Simulation summary

Ge1 Li2 O6 W1 [R3̄] (ε_biax = +2.4% in the (101̄0) plane) was studied in DFT (r2SCAN), where its calculated lowest direct band-gap energy E_dir equals 3.242 eV.